[LDA] Zr2Zn3 in P4/mbm, tetragonal, neutral zinc vacancy defect (4-fold site), cell size N_atoms = 30: mean density of states in a window of roughly ±0.4 eV centred on EF = 0.581 states/eV per atom
[PBEsol] Ag2ZnGeTe4 in I-4, V substituting for Ge, 1 in 4: substitution energy = 0.35 eV
[HSE06] ZnAlGaSiAs4 in I-4, tetragonal: E_form = -0.41 eV atom⁻¹
[HISS] Sc2GaAlN4 in C2/m, monoclinic, (010) face, d_slab = 4.6 Å: ionization potential (IP) = 4.42 eV
[LDA] Sn3Si5 in P3m1, trigonal, substitutional aluminum impurity at the silicon site (site 4 of 5), Al doping level: 20%: mean density of states in a window of roughly ±0.4 eV centred on EF = 0.231 states/eV per atom
[LDA] GeSe, Al substituting for Ge in a sheet, 3.7% Al: net spin magnetisation per cell = 1 Bohr magnetons, maximum local spin moment = 0.173 Bohr magnetons
[BLYP] Zr6Ru5Pd in C2/m, monoclinic, substitutional niobium impurity at the zirconium site (14-fold site), substituted fraction x = 1/12: mean density of states in a window of roughly ±0.4 eV centred on EF = 0.625 states/eV per atom
[HISS] CaZnSi2N4 in I-4, tetragonal, neutral calcium vacancy defect, cell size N_atoms = 40: calculated largest gap near EF = 3.629 eV, calculated energy separation between the highest filled and lowest empty states = 0.000 eV, net spin magnetisation per cell = 2 Bohr magnetons, maximum local spin moment = 0.284 Bohr magnetons
[HSE06] MgAg2SiSSe3 in Cm, monoclinic: volume per atom = 24.4 Å³/atom
[r²SCAN] Zn4S3Te in Amm2, orthorhombic, substitutional bismuth impurity at the tellurium site, substituted fraction x = 1/4: lattice constant a = 3.879 Å, cell parameter along the b axis = 7.947 Å, lattice parameter c = 11.30 Å, average nearest-neighbor distance at the 4-coordinate dopant site = 2.605 Å, relative change in volume per atom = 0.348 %
[HSE06] In3GaAl4N8 in Cm, neutral Al-on-In antisite (site 3 of 3), 32-atom cell: calculated largest gap near EF = 2.721 eV, calculated energy separation between the highest filled and lowest empty states = 2.721 eV
[PET-OMat-S (machine-learned potential)] RbUAuTe3 in Cmcm, orthorhombic, (110) face, d_slab = 8.3 Å: surface formation energy = 0.31 J/m^2
[mBEEF] Sc8C2N3 in C2/m (remark: doubtful: it includes the strain energy of another functional's geometry): E_form = -1.21 eV atom⁻¹
[r²SCAN] TiGa6 in P6_3/mmc, hexagonal, neutral antisite gallium on the titanium sublattice, 28-atom simulation cell, Ga-rich chemical potentials: formation energy = 1.58 eV
[r²SCAN] B2 NiMn in Pm-3m, Sn substituting for Mn, 1 in 16: mean density of states in a window of roughly ±0.4 eV centred on EF = 0.516 states/eV per atom, near-EF spin polarization = -41.30 %, maximum local spin moment = 3.891 Bohr magnetons
[r²SCAN] Mg4RhCu in I422, (100) surface, 6.3 Å film: mean density of states in a window of roughly ±0.2 eV centred on EF = 0.413 states/eV per atom
[WC] WRuGe2 in Fm-3m, neutral W-on-Ru antisite, 32-atom cell, from the pure elements (remark: doubtful: it includes the strain energy of another functional's geometry): formation energy = 0.34 eV
[r²SCAN] Pd3Cu3In2 in Pmmm, Ge substituting for In, 1 in 8: lattice constant a = 3.942 Å, cell parameter along the b axis = 3.969 Å, lattice parameter c = 7.548 Å, average nearest-neighbor distance at the 12-coordinate dopant site = 2.704 Å, relative change in volume per atom = -1.084 %
[r²SCAN] CdPbAsP in Cc, monoclinic, (010) face, d_slab = 12.9 Å: mean NN distance = 2.593 Å, separation of the film's two opposite outermost atomic planes = 11.49 Å, min. internuclear distance = 2.519 Å
[r²SCAN] MgZn3O4 in Cmcm, orthorhombic, neutral oxygen vacancy defect (site 2 of 2), cell size N_atoms = 32: mean outward relaxation of the nearest neighbours around the defect = -0.140 Å, largest displacement of a host atom = 0.300 Å
[SevenNet-l3i5 (machine-learned potential)] TiWCoPt in Pmmm, orthorhombic, neutral platinum vacancy defect, 32-atom supercell, elemental reference states (remark: doubtful: it relaxed to a cell whose proportions differ from the given one's by over 8%): formation energy = 3.19 eV
[HSE06] HgZn3S3Te in P3m1, trigonal, (11-20) face, d_slab = 8.0 Å: ionization potential (IP) = 6.01 eV
[LDA] Cu8As in I4/mmm, (100) surface, 7.7 Å film: E_vac − EF = 4.63 eV
[r²SCAN] Pt4Ag2Se5S in Cm, monoclinic: Hill-averaged shear modulus GH = 21.82 GPa, Young's modulus (Voigt–Reuss–Hill average) = 58.58 GPa, excess enthalpy over a mechanical mixture of P-3m1 Pt2AgSe3 and P-3m1 Pt2AgS3 = 2.823 meV atom⁻¹, polycrystalline Poisson's ratio ν (Hill average) = 0.343, longitudinal wave speed cL in a polycrystal = 3.083 km/s, polycrystalline transverse sound velocity = 1.508 km/s